First-principles data

[DFT-r2SCAN] Gd₂CBr (space group P6₃/mmc): √⟨u²⟩ per Cartesian component for Gd at 0 K = 0.033 Å, √⟨u²⟩ per Cartesian component for C at 0 K = 0.063 Å, √⟨u²⟩ per Cartesian component for Br at 0 K = 0.045 Å
[DFT-r2SCAN] Y₂CoGa₈ (space group P4/mmm): superconducting gap parameter Δ = 0.084 meV, London magnetic penetration depth = 47 nm, SC coherence length (ξ) = 1300 nm, phonon-enhanced Sommerfeld coefficient = 13 mJ/(K² mol of formula units), total density of states at E_F (spin up + spin down) = 0.33 per eV per atom, Drude plasma frequency = 5.1 eV
[r²SCAN + spin-orbit coupling] Sc3IrC4 (space group Immm), holes (remark: The undoped crystal's own electrons and holes change the coefficient by 10 μV/K or more up to 10²¹ per cm³ at 300 K, up to 10²¹ at 600 K and up to 10²¹ at 900 K, and the second set's often at heavier doping and lower temperature too. Those values hang on the overlap, and on giving electrons and holes the same relaxation time. r2SCAN can close a real gap): Seebeck coefficient (1e+18 cm⁻³ doping, 900 K) = 20 μV/K, Seebeck coefficient (1e+19 cm⁻³ doping, 900 K) = 20 μV/K, Seebeck coefficient (1e+20 cm⁻³ doping, 900 K) = 20 μV/K, Seebeck coefficient (1e+21 cm⁻³ doping, 900 K) = 18 μV/K
[DFT-r2SCAN] Ba₂Mg₂CuP₃ (space group P6₃/mmc): rms thermal displacement of Ba atoms parallel to c at 298 K = 0.095 Å, rms displacement of Ba perpendicular to c at 298 K = 0.093 Å, rms thermal displacement of Mg atoms parallel to c at 298 K = 0.090 Å, rms displacement of Mg perpendicular to c at 298 K = 0.094 Å, rms thermal displacement of Cu atoms parallel to c at 298 K = 0.095 Å, rms displacement of Cu perpendicular to c at 298 K = 0.116 Å
[HSE06 + spin-orbit coupling] Ba₂TiSe₂S₂ (space group I4/mmm): undoped thermopower S at room temperature with relaxation time inversely proportional to the DOS = -247 μV/K, undoped thermopower S at 600 K with relaxation time inversely proportional to the DOS = -261 μV/K, undoped thermopower S at 900 K with relaxation time inversely proportional to the DOS = -240 μV/K
[DFT-r2SCAN] Er2Si2O7 (space group C2/m): c_v at 298 K = 0.373 J/(g K)
[r²SCAN+rVV10] Mg2Al2Se4S (space group P-3m1), at 600 K: frequency below which phonons contribute 50% of κ_L in 100 nm grains = 80 cm-1, frequency below which phonons contribute 90% of κ_L in 100 nm grains = 139 cm-1
[r²SCAN + spin-orbit coupling] LaF₃ (space group P6₃/mmc), CB electrons (remark: The electrons are so heavy that they may hop rather than move in bands, which the calculation assumes): Seebeck coefficient (1e+18 cm⁻³ doping, 300 K) = -861 μV/K, Seebeck coefficient (1e+19 cm⁻³ doping, 300 K) = -662 μV/K, Seebeck coefficient (1e+20 cm⁻³ doping, 300 K) = -464 μV/K, Seebeck coefficient (1e+21 cm⁻³ doping, 300 K) = -267 μV/K